{"formula": "(111) Au32SeS15 surface", "sg": "P-43m", "xc": "DFT (r2SCAN)", "γ_surf [J m-2]": 0.57}
{"formula": "(21-30) CaIn2P2 surface", "sg": "P6_3/mmc", "xc": "DFT (r2SCAN)", "γ_surf [J m-2]": 0.84}
{"formula": "(110) Pt6ZnIn surface", "sg": "Fm-3m", "xc": "DFT (r2SCAN)", "γ_surf [J m-2]": 1.64}
{"formula": "(001) LuSb15Br48 surface", "sg": "Cm", "xc": "r2SCAN+rVV10", "γ_surf [J m-2]": 0.14}
{"formula": "(131) Ca5Sn2 surface", "sg": "Cccm", "xc": "DFT (r2SCAN)", "γ_surf [J m-2]": 0.59}
{"formula": "(110) Ag2In2GeS6 surface", "sg": "Cc", "xc": "DFT (r2SCAN)", "remark": "may be polar", "γ_surf [J m-2]": 0.40}
{"formula": "(111) Cd2V2O7 surface", "sg": "Fd-3m", "xc": "DFT (r2SCAN)", "remark": "perhaps lowered by a distortion", "γ_surf [J m-2]": 1.15}
{"formula": "Zn16SnSi16Sb31", "sg": "C2", "case": "(11-1) surface", "xc": "DFT (r2SCAN)", "γ_surf [J m-2]": 0.63}